Computed values

[DFT-LDA] ordered Cd₀.₂Zn₀.₈S (#119), (100)-oriented surface, film 5.9 angstroms in thickness: ionization energy = 6.07 eV
[HSE06 hybrid DFT] B₂NP (#156), (112̄0)-oriented surface, film 4.3 angstroms in thickness: ionization energy = 5.96 eV
[DFT-LDA] InGaAlAs₃ (#186), (101̄0)-oriented surface, film 7.1 angstroms in thickness: ionization energy = 5.00 eV
[HSE06 hybrid DFT] anti-Ruddlesden–Popper Ca4As2O (I4/mmm), (100) surface, 11.2 Å film: ionization energy = 3.06 eV
[DFT-LDA] ordered Ga₀.₈Al₀.₂P₀.₄As₀.₆ (#160), (112̄0)-oriented surface, film 3.9 angstroms in thickness: ionization energy = 5.58 eV
[DFT (PBEsol)] NaBiS2 (R-3m), (11-20) surface, 8.0 Å film: ionization energy = 4.77 eV
[HSE06@PBE] rutile HfO2 (P42/mnm), (001) surface, 8.0 Å film: ionization energy = 6.45 eV
[DFT (PBE)] Ga₂AlP₃ (#156), (112̄0)-oriented surface, film 5.8 angstroms in thickness: ionization energy = 5.53 eV
[PBE+D3] In2SeS (R3m), sheet, 2 layers (remark: doubtful): ionization energy = 6.04 eV
[DFT (PBEsol)] Ga₃P₂As (#44), (010)-oriented surface, film 11.7 angstroms in thickness: ionization energy = 5.11 eV
[HSE06 hybrid DFT] ordered W₀.₅Mo₀.₅S₂, 2D slab: ionization energy = 6.24 eV
[DFT-LDA] hexagonal CdTe, (112̄0)-oriented surface, film 11.5 angstroms in thickness: ionization energy = 5.48 eV; vs experimental value: CdTe (F-43m): ionisation energy = 5.8 eV